DFT results

| crystal | space group | method | result | lab value |
|---|---|---|---|---|
| cubic K2SiH6 | Fm-3m | r²SCAN | atomic volume 13.0 Å3/atom | - |
| RbC8 | Fddd | r²SCAN+rVV10 | ΔHf -0.06 eV atom⁻¹ | formation enthalpy -47.8 kJ/mol, or -0.055 eV/atom |
| CrTe2 | Fd-3m | r²SCAN | atomic volume 27.4 Å3/atom | - |
| BaCrTeO6 | Cc | r²SCAN+U | calculated energy band gap 1.16 eV | - |